First-principles data

DD-r²SCANH with spin-orbit coupling gives LiBaSF (P4/nmm) an excess of the least direct gap over the band gap by DD-r2SCANH of 0.00 eV. DD-r²SCANH with spin-orbit coupling gives Na2Li3AuS3 (Aem2) an excess of the least direct gap over the band gap by DD-r2SCANH of 0.02 eV.